First-principles data

## elementary step PF2O* + * → PFO* + F* on Co(0001)
rev-vdW-DF2 results
remark: this method missed its lab check
activation barrier from the adsorbed reactant: 0.99 eV

## Al3Sc (space group Pm-3m), added Sc atom, having taken the site of one Al, which it pushed off
r2SCAN + dilute-defect thermodynamics results
remark: not checked against measurements; may not be converged with the cell's size
effective formation energy at low temperature (stoichiometric crystal): 4.56 eV

## clean Cu(100), ordered monolayer of the carboxylic acid C13H23F3O2 (R-COOH → RCOO* + ½ H2, R = 12,12,12-trifluorododecyl), 3.16 molecules per nm², 1 per cell
optB88-vdW on rev-vdW-DF2 geometries results
remark: not checked against measurements; noisy by about 0.05 eV
work function of the uncoated surface: 4.85 eV

## fluorinated monoclinic HfO2(-111), with 18.3 F per nm², ligand transfer F* + In(CH3)3 → CH3* + InF(CH3)2, which hands CH3 to a top Hf atom (originally bonded to 5 F and 3 O), 1.31 nm² cell
rev-vdW-DF2//r2SCAN+rVV10 results
remark: not checked against measurements; the starting site has a lower form; the surface is metastable, as it has a lower form
adsorption energy before reaction (negative if bound): -0.45 eV
reaction energy (from the separated reactants to the separated products): 0.99 eV
reaction energy (from the separated reactants to the adsorbed products, before desorption): -0.93 eV
desorption energy of the gaseous product: 1.91 eV

## one Hf atom on free-standing monolayer 1H-NbS2 with two S vacancies, one in each face and as close as they can be
rev-vdW-DF2 results
remark: the same calculation in r2SCAN+rVV10 missed its lab check
energy relative to the free atom (at the transition state for passing through): -5.61 eV
energy relative to bulk Hf (at the transition state for passing through): 0.87 eV
energy relative to an adatom on the pristine sheet (at the transition state for passing through): 2.11 eV

## the reaction SiCl2F2* → SiCl2F* + F* on Ru/Si-terminated CsCl-type RuSi(110) precovered with 12.3 F per nm², 0.97 nm² cell
harmonic transition-state theory on rev-vdW-DF2 results
remark: this method missed its lab check on clean surfaces' barriers; the surface itself rearranges; the layer rearranges into a lower form than its reference; the layer has a lower arrangement that the search missed; counts from the reactant's rearranged layer; may include a further rebuilding of the surface; only an estimate, as no saddle converged
log10 of the forward rate constant in s⁻¹ (200 °C): -13.1
log10 of the forward rate constant in s⁻¹ (300 °C): -8.9
log10 of the forward rate constant in s⁻¹ (400 °C): -6.0

## bare monoclinic ZrO2(-111), F atom (bonded to C, and to Zr of the surface) of intact adsorbed CHF3, coverage 0.75 per nm²
r2SCAN on r2SCAN+rVV10 geometries results
Bader charge of F (ground state): -0.68 e
Bader charge of F (with the core hole, counting its charge): 0.04 e
adsorbate's gain of Bader electrons with the core hole (which overstates the charge transfer): 0.10

## amorphous Ga-Zn oxide (Ga:Zn = 2:1), Ga atom (neighbours O at 1.84, 1.85 and 1.88 Å; H at 1.54 Å; nearest metal Zn at 3.11 Å; 1.54 Å from the defect) at interstitial H (charge -1; as H on metal; nearest metals Ga at 1.5 Å, Ga at 2.6 Å, Ga at 2.8 Å, Ga at 3.1 Å and Zn at 3.1 Å)
DFT (r2SCAN) results
remark: not checked against measurements; a learned potential made the glass; usually not the lowest form at this charge; includes a lasting rearrangement of the glass; without the cell's charged background, about 0.2 eV higher per unit of positive charge; with the core hole its sign may differ
initial-state Ga 1s binding-energy shift (relative to its element's mean in the defect-free film): -0.25 eV
initial-state Ga 1s binding-energy shift (relative to the same atom without the defect): -0.10 eV

## amorphous mixed oxide of indium, gallium and zinc in the atomic proportions 2:3:1, O atom (bonded to 1 In, 1 Ga and 1 Zn; 2.92 Å from the defect) at interstitial H (charge -1; as H on metal; nearest metals Zn at 1.7 Å, Zn at 2.0 Å, In at 2.4 Å, In at 2.8 Å and Ga at 3.6 Å)
HSE06 on r2SCAN geometries results
remark: such values missed their lab check; a learned potential made the glass; usually not the lowest form at this charge; includes a lasting rearrangement of the glass
quadrupole coupling C_Q of ¹⁷O: 4.85 MHz

## Ti2CN (space group I41/amd), Ta migration by the vacancy mechanism, an ordered alloy, on Ti's site, paired with a vacancy of Ti
optB86b-vdW on r2SCAN geometries results
remark: the same calculation in r2SCAN missed its lab check
activation energy of diffusion at a fixed vacancy concentration: 4.61 eV

## Be-substituted polar orthorhombic Hf0.5Zr0.5O2 with Be on 3.12% of cation sites and 1.56% of the O sites vacant to compensate it, (111) film at -2% biaxial strain, one quasi-random Zr16Hf15BeO63 cell, uniform polarization reversal through the tetragonal structure
DFT (r2SCAN) results
remark: not checked against measurements; the tetragonal structure is distorted
switching barrier: 33.0 meV per formula unit
energy of the reversed state relative to the start, with the dopants left in place: 17.2 meV per formula unit
spontaneous polarization (half the charge switched along c): 43.4 μC/cm²

## SiGe (F-43m) with V replacing 3.12% of the Ge atoms (7.3×10²⁰ cm⁻³), ordered alloy, periodic array of neutral dopants, at the undoped r2SCAN lattice, no spin-orbit coupling
HSE06 on r2SCAN geometries results
remark: not checked against measurements
Fermi level below the valence band edge: 0.186 eV
Fermi level below the conduction band edge: 1.362 eV

## step CH3N(CH2)CH2CH(CH3)O* → CH3NCH2CH(CH3)O* + CH2* on the θ phase of CuAl2, (101) facet, Al/Cu-terminated
RPBE//rev-vdW-DF2 results
remark: not checked against measurements; the surface itself rearranges
reaction energy (each species adsorbed separately): -0.23 eV

## SiHCl2 adsorbed on Si-terminated PtSi(011) (axes b < a < c) precovered with 15.8 Si per nm², 1.58 nm² cell
rev-vdW-DF2 results
remark: the surface itself rearranges; the layer rearranges into a higher form than its reference, and a lower one may exist; the search may have missed a lower arrangement of the layer
shortest bond from adsorbate Si to surface Si: 2.34 Å
longest Cl-Si bond length within the adsorbate: 2.08 Å
Si-H bond length within the adsorbate: 1.49 Å

## hydroxylated MgO(111), with 13.1 bridging OH per nm², C atom (in C5H5MgO3; bonded to H, 2 C and Mg) of the adsorbed product of the step O-Mg(C5H5)* + O3 → O-Mg(C5H5O3)* (earlier: MgCp2 binds at O-H and loses Cp as CpH), coverage 1.09 per nm²
r2SCAN ΔSCF on r2SCAN+rVV10 geometries results
remark: its lab check passed, but had no case like this; the product may have lower forms
core-level C 1s binding energy (from the vacuum level of the adsorbate-free surface, calibrated to one measured line): 286.61 eV

## diffusion of the pair of substitutional Mn and a vacancy on Si sites in bulk MnP-type NiSi
DFT (PBEsol) results
remark: not checked against measurements
migration barrier: 1.33 eV